Calculated properties

Task: estimate the r²SCAN result for an O atom (bonded to 1 In and 2 Ga; 2.59 Å from the defect) at an O vacancy holding two H (charge +2; as one H on metal and a hydroxyl; the missing O was bonded to 1 In and 2 Ga; nearest metals Ga at 1.8 Å, In at 2.2 Å, Ga at 2.5 Å, Ga at 3.4 Å and Ga at 3.8 Å) in amorphous InGaZnO_x (In/Ga/Zn molar ratio 2/3/1) (remark: not checked against measurements; a learned potential made the glass; without the cell's charged background, about 0.2 eV higher per unit of positive charge; with the core hole its sign may differ).
Answer: initial-state O 1s core-level shift (CLS) from the mean O binding energy in the defect-free film -0.14 eV and initial-state O 1s core-level binding energy shift relative to the same atom in the defect-free structure 0.12 eV

Task: estimate the r²SCAN result for an O atom (bonded to 3 Ga; 3.46 Å from the defect) at an O vacancy (charge +2; the missing O was bonded to 2 Ga and 1 Zn; nearest metals Ga at 1.6 Å, Ga at 2.4 Å, Zn at 2.7 Å, Ga at 3.0 Å and Ga at 3.5 Å) in amorphous InGaZnO_x (In/Ga/Zn molar ratio 1/4/1) (remark: not checked against measurements; a learned potential made the glass; includes a lasting rearrangement of the glass; without the cell's charged background, about 0.2 eV higher per unit of positive charge; with the core hole its sign may differ).
Answer: initial-state O 1s core-level shift (CLS) from the mean O binding energy in the defect-free film 0.63 eV and initial-state O 1s core-level binding energy shift relative to the same atom in the defect-free structure 0.17 eV

Task: estimate the r²SCAN result for an O atom (bonded to 1 In, 1 Ga and 1 Zn; 2.84 Å from the defect) at interstitial H (charge -1; as H on metal; nearest metals Ga at 1.7 Å, In at 2.1 Å, Zn at 3.5 Å, Ga at 3.6 Å and Ga at 3.8 Å) in amorphous InGaZnO_x (In/Ga/Zn molar ratio 1/2/1) (remark: not checked against measurements; a learned potential made the glass; usually not the lowest form at this charge; includes a lasting rearrangement of the glass; without the cell's charged background, about 0.2 eV higher per unit of positive charge; with the core hole its sign may differ).
Answer: initial-state O 1s core-level shift (CLS) from the mean O binding energy in the defect-free film -0.41 eV and initial-state O 1s core-level binding energy shift relative to the same atom in the defect-free structure -0.01 eV

Q: What does r²SCAN give for an O atom (bonded to 3 In and 1 Ga; 3.73 Å from the defect) at an O vacancy with one H 2.9 Å away (charge -1; as H on metal; the missing O was bonded to 2 In, 1 Ga and 1 Zn; the metals nearest to the vacant site are Ga at 1.4 Å, In at 2.0 Å, In at 2.2 Å, Zn at 2.4 Å and Ga at 3.2 Å) in amorphous InGaZnO_x (In/Ga/Zn molar ratio 3/1/1) (remark: not checked against measurements; a learned potential made the glass; the structure isn't a minimum in HSE06; it may ionize in a larger cell; metals trap two of the electrons, and in HSE06 such forms are almost never as stable as charge +1; without the cell's charged background, about 0.2 eV higher per unit of positive charge; with the core hole its sign may differ)?
A: The initial-state O 1s core-level shift (CLS) from the mean O binding energy in the defect-free film is 0.37 eV and the initial-state O 1s core-level binding energy shift relative to the same atom in the defect-free structure is -0.14 eV.